Within MACE-MPA-0 (machine-learned potential), FeCuRbTe2 in I-4m2, tetragonal (remark: not the ground state) is found to have a formation energy of -0.36 eV/atom.